Computed values

- amorphous oxide of In and Ga in the atomic ratio 2:1, O atom (bonded to 1 In and 2 Ga; 3.89 Å from the defect) at an O vacancy holding one H (charge -1; as H on metal; the missing O was bonded to 4 In; nearest metals In at 2.1 Å, In at 2.2 Å, In at 2.3 Å, In at 2.4 Å and Ga at 2.7 Å): LAK on r2SCAN geometries (remark: such values missed their lab check; a learned potential made the glass; it may ionize in a larger cell; metals trap two of the electrons, and in HSE06 such forms are almost never as stable as charge +1) quadrupole coupling C_Q of ¹⁷O 4.26 MHz
- amorphous In-Zn oxide (In:Zn = 1:3), O atom (bonded to 1 In and 3 Zn; 2.87 Å from the defect) at an O vacancy holding one H (charge +1; as H on metal; the missing O was bonded to 4 Zn; nearest metals Zn at 1.9 Å, Zn at 2.0 Å, Zn at 2.1 Å, Zn at 2.7 Å and Zn at 3.4 Å): LAK on r2SCAN geometries (remark: such values missed their lab check; a learned potential made the glass; the sign means little, as η is near 1) quadrupole coupling C_Q of ¹⁷O 2.26 MHz
- amorphous In-Ga oxide (In:Ga = 1:2), O atom (bonded to 3 In and 1 Ga; 2.80 Å from the defect) at an O vacancy (charge +2; the missing O was bonded to 2 In and 2 Ga; nearest metals In at 2.0 Å, Ga at 2.3 Å, Ga at 2.4 Å, In at 2.5 Å and In at 3.5 Å): LAK on r2SCAN geometries (remark: such values missed their lab check; a learned potential made the glass) quadrupole coupling C_Q of ¹⁷O 2.28 MHz
- amorphous In-Ga-Zn-O (In:Ga:Zn = 2:1:3), O atom (bonded to 3 In and 1 Ga at 1.91 to 2.34 Å), defect-free quenched configuration #7: r2SCAN with semicore states (remark: such values missed their lab check; a learned potential made the glass) quadrupole coupling C_Q of ¹⁷O 1.79 MHz
- amorphous In-Ga oxide (In:Ga = 1:5), O atom (bonded to 1 In and 2 Ga; 3.40 Å from the defect) at an O vacancy holding two H (charge +2; as one H on metal and a hydroxyl; the missing O was bonded to 3 Ga; nearest metals Ga at 1.9 Å, Ga at 1.9 Å, Ga at 3.1 Å, Ga at 3.8 Å and Ga at 3.9 Å): r²SCAN (remark: such values missed their lab check; a learned potential made the glass) quadrupole coupling C_Q of ¹⁷O 6.49 MHz, field-gradient asymmetry η 0.27
- amorphous oxide of Ga and Zn in the atomic ratio 1:1, O atom (bonded to 2 Ga and 1 Zn; 3.58 Å from the defect) at an O vacancy (charge 0; the missing O was bonded to 1 Ga and 3 Zn; nearest metals Zn at 1.6 Å, Zn at 1.6 Å, Zn at 1.9 Å, Ga at 2.2 Å and Ga at 3.2 Å): HSE06 on r2SCAN geometries (remark: such values missed their lab check; a learned potential made the glass) quadrupole coupling C_Q of ¹⁷O 4.44 MHz
- amorphous In2O3, O atom (bonded to 4 In; 2.82 Å from the defect) at an O vacancy with one H 2.8 Å away (charge -1; as H on metal; the missing O was bonded to 4 In; the metals nearest to the vacant site are In at 1.8 Å, In at 2.1 Å, In at 2.1 Å, In at 2.6 Å and In at 3.7 Å): LAK on r2SCAN geometries (remark: such values missed their lab check; a learned potential made the glass; it may ionize in a larger cell; metals trap two of the electrons, and in HSE06 such forms are almost never as stable as charge +1) quadrupole coupling C_Q of ¹⁷O 1.86 MHz
- amorphous oxide of Ga and Zn in the atomic ratio 2:1, O atom (bonded to 2 Ga and 1 Zn; 1.71 Å from the defect) at interstitial H (charge -1; as a hydroxyl; nearest metals Ga at 2.5 Å, Zn at 2.5 Å, Zn at 2.5 Å, Zn at 2.6 Å and Ga at 2.7 Å): LAK on r2SCAN geometries (remark: such values missed their lab check; a learned potential made the glass; metals trap two of the electrons; includes a lasting rearrangement of the glass) quadrupole coupling C_Q of ¹⁷O 4.27 MHz
- amorphous Ga2O3, O atom (bonded to 3 Ga; 3.33 Å from the defect) at an O vacancy (charge +2; the missing O was bonded to 3 Ga; nearest metals Ga at 1.8 Å, Ga at 2.1 Å, Ga at 2.4 Å, Ga at 2.8 Å and Ga at 3.3 Å): HSE06 on r2SCAN geometries (remark: such values missed their lab check; a learned potential made the glass; the structure isn't a minimum in HSE06; includes a lasting rearrangement of the glass) quadrupole coupling C_Q of ¹⁷O 4.97 MHz
- amorphous oxide of Ga and Zn in the atomic ratio 1:5, O atom (bonded to 4 Zn; 3.08 Å from the defect) at an O vacancy holding one H (charge +1; as H on metal; the missing O was bonded to 1 Ga and 2 Zn; nearest metals Zn at 1.7 Å, Zn at 1.9 Å, Ga at 2.4 Å, Zn at 2.8 Å and Zn at 2.8 Å): LAK on r2SCAN geometries (remark: such values missed their lab check; a learned potential made the glass) quadrupole coupling C_Q of ¹⁷O -1.66 MHz
- amorphous In-Ga oxide (In:Ga = 1:1), O atom (bonded to 3 In at 2.07 to 2.16 Å), defect-free, quenched sample 8: LAK on r2SCAN geometries (remark: such values missed their lab check; a learned potential made the glass; the sign means little, as η is near 1) quadrupole coupling C_Q of ¹⁷O -2.73 MHz
- amorphous Ga-Zn oxide (Ga:Zn = 5:1), O atom (bonded to 2 Ga and 1 Zn at 1.82 to 1.93 Å), defect-free, quenched sample 4: r2SCAN with semicore states (remark: such values missed their lab check; a learned potential made the glass) quadrupole coupling C_Q of ¹⁷O 5.77 MHz
- amorphous In-Ga-Zn-O (In:Ga:Zn = 5:1:3), O atom (bonded to 1 In and 2 Ga; 3.03 Å from the defect) at interstitial H (charge -1; as a hydroxyl; nearest metals In at 2.5 Å, In at 2.6 Å, In at 2.6 Å, Ga at 2.7 Å and Zn at 3.0 Å): r²SCAN (remark: such values missed their lab check; a learned potential made the glass; it may ionize in a larger cell; metals trap two of the electrons, and in HSE06 such forms are almost never as stable as charge +1) quadrupole coupling C_Q of ¹⁷O 5.02 MHz, field-gradient asymmetry η 0.28
- amorphous oxide of Ga and Zn in the atomic ratio 1:2, O atom (bonded to 1 Ga and 2 Zn; 2.61 Å from the defect) at interstitial H (charge -1; as a hydroxyl; nearest metals Zn at 2.4 Å, Zn at 2.4 Å, Ga at 2.5 Å, Zn at 2.9 Å and Zn at 3.1 Å): LAK on r2SCAN geometries (remark: such values missed their lab check; a learned potential made the glass; metals trap two of the electrons, and in HSE06 such forms are almost never as stable as charge +1; includes a lasting rearrangement of the glass) quadrupole coupling C_Q of ¹⁷O 4.75 MHz
- amorphous In-Ga-Zn-O (In:Ga:Zn = 1:4:1), O atom (bonded to 1 In, 2 Ga and 1 Zn; 3.81 Å from the defect) at interstitial H (charge -1; as a hydroxyl; nearest metals Ga at 2.3 Å, Ga at 2.4 Å, Ga at 2.6 Å, Ga at 2.7 Å and Ga at 2.8 Å): HSE06 on r2SCAN geometries (remark: such values missed their lab check; a learned potential made the glass; metals trap two of the electrons, and in HSE06 such forms are almost never as stable as charge +1; includes a lasting rearrangement of the glass) quadrupole coupling C_Q of ¹⁷O 3.20 MHz
- amorphous In-Ga-Zn-O (In:Ga:Zn = 1:3:6), O atom (bonded to 2 Ga and 2 Zn; 2.86 Å from the defect) at interstitial H (charge -1; as a hydroxyl; nearest metals Zn at 2.3 Å, Zn at 2.5 Å, Ga at 2.6 Å, Ga at 2.6 Å and Zn at 2.7 Å): r²SCAN (remark: such values missed their lab check; a learned potential made the glass; it may ionize in a larger cell; metals trap two of the electrons, and in HSE06 such forms are almost never as stable as charge +1) quadrupole coupling C_Q of ¹⁷O -3.25 MHz, field-gradient asymmetry η 0.15
- amorphous In-Ga-Zn-O (In:Ga:Zn = 3:1:1), O atom (bonded to 3 In; 3.56 Å from the defect) at interstitial H (charge +1; as a hydroxyl; nearest metals Zn at 2.3 Å, Zn at 2.5 Å, In at 2.6 Å, In at 2.8 Å and In at 2.8 Å): HSE06 on r2SCAN geometries (remark: such values missed their lab check; a learned potential made the glass; includes a lasting rearrangement of the glass) quadrupole coupling C_Q of ¹⁷O 5.32 MHz
- amorphous In-Ga-Zn oxide (In:Ga:Zn = 4:1:1), O atom (bonded to 3 In; 2.49 Å from the defect) at interstitial H (charge +1; as a hydroxyl; nearest metals In at 2.6 Å, In at 2.7 Å, In at 2.7 Å, In at 3.0 Å and In at 3.1 Å): HSE06 on r2SCAN geometries (remark: such values missed their lab check; a learned potential made the glass) quadrupole coupling C_Q of ¹⁷O 5.84 MHz
- amorphous oxide of In and Zn in the atomic ratio 1:5, O atom (bonded to 4 Zn; 3.13 Å from the defect) at an O vacancy (charge 0; the missing O was bonded to 1 In and 3 Zn; nearest metals Zn at 1.3 Å, Zn at 1.5 Å, Zn at 2.1 Å, In at 2.6 Å and In at 3.4 Å): r²SCAN (remark: such values missed their lab check; a learned potential made the glass; includes a lasting rearrangement of the glass) quadrupole coupling C_Q of ¹⁷O -3.60 MHz, field-gradient asymmetry η 0.80
- amorphous In-Ga-Zn-O (In:Ga:Zn = 3:2:1), O atom (bonded to 2 In and 1 Ga; 2.79 Å from the defect) at an O vacancy holding two H (charge +2; as one H on metal and a hydroxyl; the missing O was bonded to 1 In, 1 Ga and 1 Zn; nearest metals Zn at 1.9 Å, Ga at 1.9 Å, In at 2.3 Å, Ga at 3.3 Å and In at 3.7 Å): HSE06 on r2SCAN geometries (remark: such values missed their lab check; a learned potential made the glass) quadrupole coupling C_Q of ¹⁷O 5.29 MHz
- amorphous In-Ga-Zn-O (In:Ga:Zn = 2:3:1), O atom (bonded to 1 In, 1 Ga and 1 Zn; to 1 In, 1 Ga and 2 Zn without the defect; 2.85 Å from the defect) at an O vacancy holding one H (charge +1; as H on metal; the missing O was bonded to 2 In and 2 Ga; nearest metals Ga at 1.9 Å, In at 2.3 Å, Ga at 2.5 Å, In at 2.8 Å and Ga at 3.6 Å): LAK on r2SCAN geometries (remark: such values missed their lab check; a learned potential made the glass) quadrupole coupling C_Q of ¹⁷O 4.90 MHz
- amorphous oxide of In and Zn in the atomic ratio 1:1, O atom (bonded to 3 In and 1 Zn; 2.94 Å from the defect) at an O vacancy (charge 0; the missing O was bonded to 2 In and 2 Zn; nearest metals In at 1.7 Å, In at 2.0 Å, Zn at 2.1 Å, Zn at 2.5 Å and In at 3.6 Å): HSE06 on r2SCAN geometries (remark: such values missed their lab check; a learned potential made the glass) quadrupole coupling C_Q of ¹⁷O -2.64 MHz
- amorphous In-Ga-Zn-O (In:Ga:Zn = 5:1:6), O atom (bonded to 3 In and 1 Zn at 2.00 to 2.34 Å), defect-free quenched configuration #7: r2SCAN with semicore states (remark: such values missed their lab check; a learned potential made the glass) quadrupole coupling C_Q of ¹⁷O 3.11 MHz
- amorphous oxide of In and Zn in the atomic ratio 5:1, O atom (bonded to 3 In; 3.53 Å from the defect) at an O vacancy holding one H (charge -1; as H on metal; the missing O was bonded to 4 In; nearest metals In at 1.9 Å, In at 2.0 Å, In at 2.3 Å, In at 2.9 Å and Zn at 3.7 Å): HSE06 on r2SCAN geometries (remark: such values missed their lab check; a learned potential made the glass; it may ionize in a larger cell; metals trap two of the electrons, and in HSE06 such forms are almost never as stable as charge +1) quadrupole coupling C_Q of ¹⁷O 4.37 MHz
- amorphous In-Ga-Zn-O (In:Ga:Zn = 2:1:1), O atom (bonded to 3 In and 1 Zn; 3.08 Å from the defect) at interstitial H (charge -1; as H on metal; nearest metals In at 1.8 Å, In at 2.7 Å, Zn at 2.8 Å, Zn at 2.9 Å and Zn at 3.5 Å): LAK on r2SCAN geometries (remark: such values missed their lab check; a learned potential made the glass; usually not the lowest form at this charge) quadrupole coupling C_Q of ¹⁷O -1.39 MHz
- amorphous In-Ga oxide (In:Ga = 3:1), O atom (bonded to 1 In and 2 Ga at 1.81 to 2.20 Å), defect-free, quenched sample 5: LAK on r2SCAN geometries (remark: such values missed their lab check; a learned potential made the glass) quadrupole coupling C_Q of ¹⁷O 5.20 MHz
- amorphous oxide of In and Zn in the atomic ratio 2:1, O atom (bonded to 1 In and 3 Zn; 3.56 Å from the defect) at interstitial H (charge -1; as H on metal; nearest metals Zn at 1.7 Å, In at 1.9 Å, Zn at 2.8 Å, Zn at 3.0 Å and Zn at 3.4 Å): LAK on r2SCAN geometries (remark: such values missed their lab check; a learned potential made the glass; usually not the lowest form at this charge; includes a lasting rearrangement of the glass) quadrupole coupling C_Q of ¹⁷O 3.12 MHz
- amorphous In-Ga-Zn-O (In:Ga:Zn = 2:1:2), O atom (bonded to 1 In, 1 Ga and 2 Zn at 1.87 to 2.19 Å), defect-free quenched configuration #7: LAK on r2SCAN geometries (remark: such values missed their lab check; a learned potential made the glass) quadrupole coupling C_Q of ¹⁷O 2.05 MHz
- amorphous In-Zn oxide (In:Zn = 1:2), O atom (bonded to 4 Zn at 1.90 to 1.98 Å), defect-free, quenched sample 5: LAK on r2SCAN geometries (remark: such values missed their lab check; a learned potential made the glass) quadrupole coupling C_Q of ¹⁷O 1.82 MHz